First-principles data

Formula & System & Functional & Mean Zr–O_carboxyl distance [Å] & Average bond distance between Zr and the amine N of the ligand [Å] & Average Zr–O(hydroxide) bond length [Å] & Mean Zr–O(aqua) distance [Å] & n_HB donated to outer-shell waters & Number of hydrogen bonds accepted from outer-sphere water molecules \\
\hline
aqueous [Zr(C2H4NO2)(OH)3(H2O)] complex & octahedral, singlet, ligand bound by 1 amine N and 1 carboxyl O; ligand, in any protonation state: glycinate & B3LYP-D4/C-PCM with 12 explicit outer waters & 2.192 & 2.390 & 2.012 & 2.338 & 6 & 7 \\